When a bismuth dopant on a zirconium site in baddeleyite (ZrO$_2$) (charge 0, spin 1/2, about C1 symmetry, nucleus: Bi with 7 O at 2.13 to 2.43 Å, part of the defect and with the most spin) is calculated with HSE06 (remark: this charge is never the stable one; the isotropic part lacks core polarization), the isotropic ²⁰⁹Bi hyperfine coupling a is 29547 MHz and the axial ²⁰⁹Bi hyperfine coupling b (A∥ = a + 2b) is 24.9 MHz.
When a bismuth dopant on a silicon site in β-Si$_3$N$_4$ (charge 0, spin 1/2, about Cs symmetry, nucleus: Bi with 4 N at 2.09 to 2.11 Å, part of the defect, 2.11 Å from the atom with the most spin) is calculated with HSE06 (remark: this charge is never the stable one; the isotropic part lacks core polarization), the isotropic ²⁰⁹Bi hyperfine coupling a is 24879 MHz and the axial ²⁰⁹Bi hyperfine coupling b (A∥ = a + 2b) is -38.5 MHz.
When a bismuth dopant on a silicon site in low quartz (SiO$_2$) (charge 0, spin 1/2, about C1 symmetry, nucleus: Bi with 4 O at 2.02 to 2.11 Å, part of the defect, 2.11 Å from the atom with the most spin) is calculated with DD-PBE0 on HSE06 geometries (remark: the isotropic part lacks core polarization), the isotropic ²⁰⁹Bi hyperfine coupling a is 23582 MHz and the axial ²⁰⁹Bi hyperfine coupling b (A∥ = a + 2b) is -90.9 MHz.